Calculated properties

When the (001) facet of VBa2N3 in Cmce (terminated by N over Ba) is calculated with r2SCAN meta-GGA, the outer atoms move out from slab middle (N) is -0.10 Å.
We ran r2SCAN meta-GGA on the (021) surface of ZrIr in Cmcm (ending in ZrIr over Zr) and found that its outer atoms move out from slab middle (Zr) is -0.32 Å and its outer atoms move out from slab middle (Ir) is -0.18 Å.
When the (110) facet of Al7Ni3 in Im-3m (terminated by half a layer of Al over Ni) is calculated with r2SCAN meta-GGA, the outer atoms move out from slab middle (Al) is -0.45 Å.
When the (010) facet of SnAu2BaS4 in C222_1 (terminated by Ba over 2 S) is calculated with r2SCAN+rVV10, the outer atoms move out from slab middle (Ba) is -0.59 Å.
We ran r2SCAN meta-GGA on the (001) facet of CoGdSi in P4/nmm (terminated by Gd over Si) and found that its outer atoms move out from slab middle (Gd) is -0.09 Å.
We ran r2SCAN meta-GGA on the (110) surface of PdAsSe in P213 (ending in Se over Pd2AsSe) and found that its outer atoms move out from slab middle (Se) is 0.00 Å.
We ran r2SCAN meta-GGA on the (10-11) surface of AgZnAl2 in R-3m (ending in half a plane of Zn over Al) and found that its outer atoms move out from slab middle (Zn) is -0.43 Å.
We ran r2SCAN meta-GGA on the (110) facet of Sc3AuO6 in P-1 (terminated by O over O and O) and found that its outer atoms move out from slab middle (O) is 0.05 Å.
We ran r2SCAN meta-GGA on the (100) facet of ordered Sr0.5Ca0.5O2 in C2 (terminated by O over half a layer of O and SrCa) and found that its outer atoms move out from slab middle (O) is -0.10 Å.
We ran r2SCAN meta-GGA on the (0001) facet of WAl2O6 in P-31m (terminated by half a layer of Al over 3 O) and found that its outer atoms move out from slab middle (Al) is -1.91 Å.
We ran r2SCAN meta-GGA on the (100) facet of InNi2La2 in Pbam (terminated by La over Ni) and found that its outer atoms move out from slab middle (La) is -0.16 Å.
When the (10-14) facet of Sn4As3 in R-3m (terminated by Sn over As) is calculated with r2SCAN+rVV10, the outer atoms move out from slab middle (Sn) is -0.34 Å.
When the (100) facet of NiYO3 in Pnma (terminated by 2 O over Y) is calculated with r2SCAN meta-GGA, the outer atoms move out from slab middle (O) is -0.18 Å.
When the (210) surface of Sr2BN2I in P21/m (ending in 2 N over SrN2) is calculated with r2SCAN meta-GGA, the outer atoms move out from slab middle (N) is -0.52 Å.
We ran r2SCAN meta-GGA on the (01-1) surface of KGdMo2O8 in P-1 (ending in O over 2 O) and found that its outer atoms move out from slab middle (O) is 0.05 Å.
When the (20-1) facet of Sn2GeF8 in C2/m (terminated by F over F and 2 F) is calculated with r2SCAN+rVV10, the outer atoms move out from slab middle (F) is -0.15 Å.